## Sc$_{2}$Ba$_{3}$O$_{7}$ in I4/mmm, $\mathrm{Ba_{i}}^{0}$ center, 24-atom simulation cell
HSE06 results
N(E) within ~0.4 eV of E$_{F}$: 0.600 states/eV per atom

## Fe$_{2}$HfB$_{2}$ in I4/mmm, $\mathrm{O_{i}}^{0}$ center, 40-atom simulation cell
PBEsol results
N(E) within ~0.4 eV of E$_{F}$: 0.648 states/eV per atom
spin polarisation in the vicinity of the Fermi level: 0.81 %
total spin magnetic moment of the cell: 2.412 Bohr magnetons
largest on-site spin moment: 1.333 Bohr magnetons

## InCo$_{2}$MnN in P2/m, $\mathrm{Bi_{In}}$ center, substituted fraction x = 1/6
r2SCAN results
remark: not the ground state
N(E) within ~0.4 eV of E$_{F}$: 0.508 states/eV per atom
spin polarisation in the vicinity of the Fermi level: -48.02 %
total spin magnetic moment of the cell: 31.59 Bohr magnetons
largest on-site spin moment: 3.107 Bohr magnetons

## Co$_{8}$Y$_{3}$Mg in R3m
PBEsol results
N(E) within ~0.4 eV of E$_{F}$: 1.205 states/eV per atom
spin polarisation in the vicinity of the Fermi level: -51.06 %
largest on-site spin moment: 1.213 Bohr magnetons

## In$_{7}$TaPd$_{8}$ in Fd$\bar{3}$m, distant dopant pair
PBEsol results
N(E) within ~0.4 eV of E$_{F}$: 0.507 states/eV per atom

## ScCoCuIn in F-43m, neutral In-on-Cu antisite, 32-atom cell
PBEsol results
N(E) within ~0.4 eV of E$_{F}$: 0.746 states/eV per atom
spin polarisation in the vicinity of the Fermi level: -7.06 %
largest on-site spin moment: 0.420 Bohr magnetons

## Zn$_{5}$Ag$_{2}$Ni in I4/mmm, $\mathrm{V_{Ni}}^{0}$ center, 32-atom simulation cell
HSE06 results
N(E) within ~0.4 eV of E$_{F}$: 0.221 states/eV per atom

## Fe (iron) in Fm$\bar{3}$m, $\mathrm{Li_{Fe}}$ center, substituted fraction x = 1/27
HSE06 results
N(E) within ~0.4 eV of E$_{F}$: 0.556 states/eV per atom
spin polarisation in the vicinity of the Fermi level: -54.76 %
largest on-site spin moment: 3.145 Bohr magnetons

## Rh$_{5}$Lu$_{2}$B$_{4}$ in Fmmm
WC results
N(E) within ~0.4 eV of E$_{F}$: 0.325 states/eV per atom

## CuPdSc$_{2}$ in P4/mmm
WC results
N(E) within ~0.4 eV of E$_{F}$: 0.794 states/eV per atom

## Fe$_{8}$VHf$_{3}$ in R3m, neutral vanadium on the hafnium site (next to 12 Fe and 4 Hf), 36-atom simulation cell
PBEsol results
remark: doubtful
N(E) within ~0.4 eV of E$_{F}$: 1.141 states/eV per atom
spin polarisation in the vicinity of the Fermi level: -17.13 %
total spin magnetic moment of the cell: 31.46 Bohr magnetons
largest on-site spin moment: 1.757 Bohr magnetons

## In$_{2}$CuPd$_{9}$ in P4/mmm, $\mathrm{In_{Pd}}^{0}$ center (site 1 of 4), 24-atom simulation cell
WC results
N(E) within ~0.4 eV of E$_{F}$: 0.744 states/eV per atom